DFT results

Formula & Space group & Case & Functional & Remark & Directionally averaged hole effective mass (harmonic mean) [m_e] \\
\hline
rock-salt sodium bromide & - & uniaxial strain ∥ [110]: -2% & LDA+SOC & - & 0.894 \\
tantalum ruthenium arsenide (TaRuAs) & F$\bar{4}$3m, cubic & - & MGGAC & - & 0.641 \\
Al$_3$AsSb$_2$ & I$\bar{4}$m2, tetragonal & - & HLE16 & - & 0.221 \\
gallium vanadate (GaVO$_4$) & F$\bar{4}$3m, cubic & - & PBEsol+U & doubtful & 2.721 \\
CdZn$_4$Se$_4$Te & Cm, monoclinic & - & r2SCAN+D3(BJ)-ATM & - & 0.281 \\
indium aluminum phosphide (In$_4$AlP$_5$) & I$\bar{4}$m2, tetragonal & - & revTPSS & - & 0.190 \\
potassium sodium gold arsenide (KNa$_2$Au$_3$As$_2$) & R$\bar{3}$m, rhombohedral & - & DFT-r2SCAN & - & 0.172 \\
digallium pentatelluride (Ga$_2$Te$_5$) & Cmc2$_1$, orthorhombic & - & r2SCAN+D3(BJ) & doubtful & 0.497 \\
indium aluminum phosphide (InAl$_6$P$_7$) & Imm2, orthorhombic & - & vdW-DF2 & - & 0.497 \\
copper indium aluminum sulfide (CuIn$_4$AlS$_8$) & P$\bar{4}$2m, tetragonal & - & HISS+SOC & doubtful & 1.955 \\
Cs$_2$Rb$_2$Li$_2$BiSb & Pm, monoclinic & - & DFT-r2SCAN & doubtful & 1.929 \\
Cs$_2$RuZnC$_6$N$_6$ & Fm$\bar{3}$m, cubic & - & TASK & - & 2.108 \\